DFT results

Task: estimate the r²SCAN result for a single interstitial Rh atom in a-Nb2O5 (charge state +1, ground-state site in each structural model, averaged over models) (remark: this method missed its lab check; a learned potential made the glass).
Answer: nearest-neighbour distance from Rh 1.99 Å